DFT results

compound; system; functional; remark; Ea [eV]; reverse barrier from the adsorbed products [eV]; maximum rise in energy from any state to a later one on the full reaction and desorption profile [eV]
hydroxylated HfO₂(1̄11) of the monoclinic phase, with 2.3 terminal and 2.3 bridging OH groups per nm²; "reaction O-H* + O-ZrCl3* → (O)2ZrCl2* + HCl (later ligand exchange; following O-H* + ZrCl4 → O-ZrCl3* + HCl; the grafted Zr is bonded to two O and one OH of the surface), periodic cell with a 1.31 nm² cross section"; r²SCAN+rVV10; "this method missed its lab check on barriers; a lower path may exist"; 1.64; 0.17; 2.14